Simulation summary

Q: What does r2SCAN+rVV10 give for NbNi₈ [I4/mmm]?
A: The computed VBM–CBM gap is 0.00 eV.

Q: What does r2SCAN+rVV10 give for NbZn2Ga [P4/mmm]?
A: The computed VBM–CBM gap is 0.00 eV.